Task: estimate the transition-state theory on r2SCAN+rVV10 result for trimethoxy(propyl)silane adsorbed on bare molybdenum(110) (1.12 nm² cell, gas at 10 Pa) (remark: the adsorbed molecule has a nearly broken bond).
Answer: log10 of the equilibrium site occupancy (fraction of sites) by the intact molecule at 250 °C, neglecting reactions 0.0

Task: estimate the transition-state theory on rev-vdW-DF2//r2SCAN+rVV10 result for FC6H4NH2 adsorbed on bare W(110) (1.13 nm² cell, gas at 10 Pa) (remark: this method missed its lab check on desorption).
Answer: log10 of the equilibrium site occupancy (fraction of sites) by the intact molecule at 250 °C, neglecting reactions 0.0

Q: What does transition-state theory on optB88-vdW//r2SCAN+rVV10 give for (diethylamino)trimethylsilane adsorbed on bare ruthenium(0001) (1.01 nm² cell, gas at 10 Pa) (remark: not checked against measurements)?
A: The log10 of the equilibrium site occupancy (fraction of sites) by the intact molecule at 250 °C, neglecting reactions is -4.6.

Task: estimate the transition-state theory on ωB97M-V//r2SCAN+rVV10 result for isopropoxodimethylaluminium adsorbed on a full inhibitor layer of acetylacetone (enol) (bound by Hacac + OH* → C5H7O2* + H2O; 3.6 per nm²), less one molecule per cell, on non-crystalline Al2O3 with 7.2 surface OH groups per square nanometer (1.11 nm² cell, gas at 10 Pa) (remark: not checked against measurements; a better pose may have been missed; one patch of a glass that a learned potential made; the slab has a lower form; with estimated vibrations).
Answer: log10 of the equilibrium site occupancy (fraction of sites) by the intact molecule at 250 °C, neglecting reactions -2.6

Q: What does transition-state theory on optB88-vdW//r2SCAN+rVV10 give for B2H6 adsorbed on methylated amorphous SiO2 (a model of SiOCH), with 2.8 Si-CH3 and 1.4 OH per nm² (1.45 nm² cell, gas at 10 Pa) (remark: not checked against measurements; one patch of a glass that a learned potential made; the slab may have a lower form)?
A: The log10 of the equilibrium site occupancy (fraction of sites) by the intact molecule at 250 °C, neglecting reactions is -5.9.

Q: What does transition-state theory on r2SCAN+rVV10 give for tricarbonyl(2,3-dimethylbutadiene)ruthenium adsorbed on a full inhibitor layer of ethanol (bound by EtOH → C2H5O* + ½ H2; 6.7 per nm²) on clean (100)-oriented TiN surface (1.78 nm² cell, gas at 10 Pa) (remark: not checked against measurements; with estimated vibrations)?
A: The log10 of the equilibrium site occupancy (fraction of sites) by the intact molecule at 250 °C, neglecting reactions is -11.1.

Task: estimate the transition-state theory on HSE06-D3(BJ)//r2SCAN+rVV10 result for dichlorobis(cyclopentadienyl)hafnium adsorbed on non-crystalline TiO2 with 4.1 surface OH groups per square nanometer (1.46 nm² cell, gas at 10 Pa) (remark: not checked against measurements; one patch of a glass that a learned potential made).
Answer: log10 of the equilibrium site occupancy (fraction of sites) by the intact molecule at 250 °C, neglecting reactions -0.4

Q: What does transition-state theory on r2SCAN+rVV10 give for MoCl5 adsorbed on a full inhibitor layer of (dimethylamino)trimethylsilane (bound by SiMe3(NMe2) + H* → SiC3H9* + C2H7N; 2.0 per nm²), less one molecule per cell, on β-Si3N4(0001) with 6.0 OH and 6.0 NH per nm² (1.50 nm² cell, gas at 10 Pa) (remark: not checked against measurements; the slab has a lower form; with estimated vibrations)?
A: The log10 of the equilibrium site occupancy (fraction of sites) by the intact molecule at 400 °C, neglecting reactions is -3.3.

Q: What does transition-state theory on rev-vdW-DF2//r2SCAN+rVV10 give for tetrakis(dimethylamido)hafnium adsorbed on a full inhibitor layer of hexafluoroacetylacetone (enol) (bound by Hhfac + OH* → C5HO2F6* + H2O; 2.5 per nm²) on non-crystalline HfO2 with 6.7 surface OH groups per square nanometer (1.19 nm² cell, gas at 10 Pa) (remark: not checked against measurements; one patch of a glass that a learned potential made; with estimated vibrations)?
A: The log10 of the equilibrium site occupancy (fraction of sites) by the intact molecule at 250 °C, neglecting reactions is -10.8.

Q: What does transition-state theory on optB88-vdW//r2SCAN+rVV10 give for tetrakis(dimethylamido)hafnium adsorbed on a full inhibitor layer of acetylacetone (enol) (bound by Hacac + OH* → C5H7O2* + H2O; 3.1 per nm²), less one molecule per cell, on amorphous Ta2O5 with 4.7 OH per nm² (1.27 nm² cell, gas at 10 Pa) (remark: not checked against measurements; one patch of a glass that a learned potential made; the slab has a lower form; with estimated vibrations)?
A: The log10 of the equilibrium site occupancy (fraction of sites) by the intact molecule at 250 °C, neglecting reactions is -12.3.

Task: estimate the transition-state theory on ωB97M-V//r2SCAN+rVV10 result for SiH2Cl2 adsorbed on germanium (100) surface, 2×1 dimer reconstruction, with one hydrogen atom on each dimer atom (1.28 nm² cell, gas at 10 Pa) (remark: not checked against measurements).
Answer: log10 of the equilibrium site occupancy (fraction of sites) by the intact molecule at 250 °C, neglecting reactions -8.4

Task: estimate the transition-state theory on ωB97M-V//r2SCAN+rVV10 result for H2 adsorbed on a full inhibitor layer of butylphosphonic acid (bound by BuPO3H2 + OH* → PC4H10O3* + H2O; 4.5 per nm²) on hydroxylated m-ZrO2(-111) with 4.5 bridging OH/nm² (1.33 nm² cell, gas at 10 Pa) (remark: r2SCAN+rVV10 missed its lab check on layers' densities and losses; the reference surface relaxed to a lower form).
Answer: log10 of the equilibrium site occupancy (fraction of sites) by the intact molecule at 250 °C, neglecting reactions -6.5

Task: estimate the transition-state theory on r2SCAN+rVV10 result for (cyclopentadienyl)tris(dimethylamido)hafnium adsorbed on a full inhibitor layer of methanesulfonic acid (bound by MeSO3H → CH3SO3* + ½ H2; 5.4 per nm²) on bare copper(111) (1.48 nm² cell, gas at 10 Pa) (remark: not checked against measurements; the reference layer relaxed to a lower form; with estimated vibrations).
Answer: log10 of the equilibrium site occupancy (fraction of sites) by the intact molecule at 250 °C, neglecting reactions -9.0

Q: What does transition-state theory on r2SCAN+rVV10 give for MoCl5 adsorbed on AlN(0001) with 0.75 ML NH2 + 0.25 ML NH3 on the surface Al atoms (1.00 nm² cell, gas at 10 Pa) (remark: not checked against measurements; includes a surface proton's move; the polar slab has an unscreened field)?
A: The log10 of the equilibrium site occupancy (fraction of sites) by the intact molecule at 250 °C, neglecting reactions is -3.3.

Q: What does transition-state theory on rev-vdW-DF2//r2SCAN+rVV10 give for bis(cyclopentadienyl)dihydridomolybdenum adsorbed on Mo native oxide, modeled as a-MoO3 with 4.1 OH/nm² (1.46 nm² cell, gas at 10 Pa) (remark: not checked against measurements; one patch of a glass that a learned potential made)?
A: The log10 of the equilibrium site occupancy (fraction of sites) by the intact molecule at 250 °C, neglecting reactions is -0.5.